{"compound": "Pb2SSe2Sn", "space_group": "P-3m1, No. 164", "method": "HSE06 hybrid DFT", "computed smallest direct gap [eV]": 0.440}
{"compound": "Br3Ca3P", "space_group": "Pm-3m, No. 221", "system": "under uniaxial strain of -0.5% in the [001] direction", "method": "GGA-PBEsol", "low-frequency dielectric constant": 11}
{"compound": "RbNS3", "space_group": "R3m", "method": "GGA-PBEsol", "remark": "without LO-TO splitting", "highest optical phonon frequency at Γ [cm^-1]": 806}
{"compound": "AgSeTeY", "space_group": "Cmm2, No. 35", "method": "TASK", "hole conductivity effective mass (directional harmonic mean) [m_e]": 0.510}
{"compound": "AlSeTe3TlZn", "space_group": "P1, No. 1", "method": "SevenNet-l3i5 (machine-learned potential)", "remark": "without LO-TO splitting", "highest optical phonon frequency at Γ [cm^-1]": 329}
{"compound": "V2Pd", "space_group": "P4/nmm", "system": "at 4 GPa", "method": "SCAN", "density of electronic states g(E) within roughly 0.2 eV on either side of the Fermi level [states/eV per atom]": 0.854}
{"compound": "BBrCd2ClO3Rb", "space_group": "R3, No. 146", "method": "AM05", "average electron effective mass [m_e]": 0.50}
{"compound": "CoAl5", "space_group": "I4/mcm", "method": "SevenNet-l3i5 (machine-learned potential)", "Hill shear modulus [GPa]": 33.89, "Young's modulus (Voigt–Reuss–Hill average) [GPa]": 90.84, "C11 [GPa]": 134.2, "C12 [GPa]": 75.33, "C13 [GPa]": 61.03, "C33 [GPa]": 195.4}
{"compound": "ClFILa", "space_group": "R3m, No. 160", "method": "rVV10", "C33 [GPa]": 28.64, "C44 [GPa]": 7.67, "Poisson's ratio from the Hill-averaged bulk and shear moduli": 0.293}
{"compound": "MnFe5Al3 intermetallic", "space_group": "Fmm2, No. 42", "method": "PET-OMat-S (machine-learned potential)", "remark": "doubtful: the cell and its end members may not have kept one structure", "mixing energy relative to Mn2Al and Fe2Al in the I4/mmm structure [meV atom⁻¹]": 50.63}
{"compound": "zinc tin fluoride (ZnSnF6)", "space_group": "R-3, No. 148", "system": "(0001) plane strained biaxially by -1.5%", "method": "r2SCAN meta-GGA", "remark": "without LO-TO splitting", "highest optical phonon frequency at Γ [cm^-1]": 615}
{"compound": "ordered In0.2Ga0.4Al0.4As", "space_group": "I-4m2, No. 119", "system": "under uniaxial strain of +3% in the [110] direction", "method": "HSE06 hybrid DFT", "a-axis lattice constant [angstrom]": 4.117, "cell parameter along the c axis [angstrom]": 28.64, "crystallographic density D_x [g/cm³]": 4.674, "average nearest-neighbor distance ⟨d_NN⟩ [angstrom]": 2.493, "min. Ga–1NN distance [angstrom]": 2.479, "first-shell Ga bond distance (max.) [angstrom]": 2.489}
{"compound": "cesium yttrium magnesium selenide (CsYMgSe3)", "space_group": "Cmcm, No. 63", "method": "vdW-DF3-opt2", "enthalpy of formation [eV/atom]": -1.6}
{"compound": "ordered Mg0.5Cd1.5InBi", "space_group": "Fmmm, No. 69", "method": "HSE06 hybrid DFT", "computed bandgap [eV]": 0.0}
{"compound": "indium gallium aluminum antimonide (In2Ga3AlSb6)", "space_group": "P3m1, No. 156", "method": "sX-LDA", "remark": "doubtful: the gap is so narrow that the bands may be crossed or inverted", "computed bandgap [eV]": 0.1}
{"compound": "ordered GaP0.25As0.25Sb0.5", "space_group": "Pmm2, No. 25", "system": "under uniaxial strain of +0.75% in the [010] direction", "method": "HSE06 hybrid DFT", "computed smallest direct gap [eV]": 0.663, "strain energy [meV atom⁻¹]": 0.468, "uniaxial stress (+ tensile, − compressive) [GPa]": 0.797}
{"compound": "Cd2ZnSe3", "space_group": "P3m1", "method": "CHGNet 0.3.0 (machine-learned potential)", "remark": "without LO-TO splitting", "highest optical phonon frequency at Γ [cm^-1]": 191}
{"compound": "cadmium lead arsenide (CdPbAs2)", "space_group": "P-4m2, No. 115", "method": "LAK", "atomic volume [Å³ per atom]": 32}
{"compound": "gallium aluminum arsenide (GaAl2As3)", "space_group": "P3m1, No. 156", "method": "PBE0-1/3", "computed bandgap [eV]": 3.2}
{"compound": "Ca3PI3", "space_group": "Pmm2", "method": "WC", "computed smallest direct gap [eV]": 2.280}
{"compound": "SSeZr", "space_group": "P21/m, No. 11", "system": "(100) plane strained biaxially by +1.5%", "method": "PET-OMAD-S+D3(BJ) (machine-learned potential)", "atomic volume [Å³ per atom]": 22}
{"compound": "hafnium titanium nitride (HfTiN)", "space_group": "P4/nmm, No. 129", "method": "PET-MAD-S 1.6 (machine-learned potential)", "Hill shear modulus [GPa]": 105.2, "Young's modulus (Voigt–Reuss–Hill average) [GPa]": 259.0, "C11 [GPa]": 298.8, "C12 [GPa]": 125.1, "C13 [GPa]": 102.7, "C33 [GPa]": 210.2}
{"compound": "iron cobalt germanide (Fe2Co3Ge)", "space_group": "P-3m1, No. 164", "system": "under uniaxial strain of -2% in the [0001] direction", "method": "GGA-PBEsol", "magnetic moment per atom [μB per atom]": 1.6}
{"compound": "nickel magnesium antimonide (Ni4MgSb)", "space_group": "C2/m, No. 12", "method": "GGA-PBEsol", "atomic volume [Å³ per atom]": 13}